Calculated properties

Formula	Symmetry	Functional	Remark	CsRbTe–CsRbSe mixing energy (P4/nmm endmembers as reference) [meV per atom]
Cs2Rb2TeSe	Imma	HSE	doubtful: it includes the strain energy of another functional's geometry	6.238